Simulation summary

| formula | system | theory | remark | quadrupole coupling C_Q of ¹¹⁵In [MHz] |
|---|---|---|---|---|
| InGaZnO4 (amorphous) | In atom (bonded to 5 O; 3.58 Å from the defect) at an O vacancy holding one H (charge -1; as H on metal; the missing O was bonded to 2 In and 1 Ga; nearest metals Ga at 2.1 Å, Ga at 2.3 Å, In at 2.6 Å, In at 2.8 Å and In at 3.5 Å) | LAK on r²SCAN geometries | such values missed their lab check, which had only other elements; a learned potential made the glass; it may ionize in a larger cell; metals trap two of the electrons, and in HSE06 such forms are almost never as stable as charge +1 | 123 |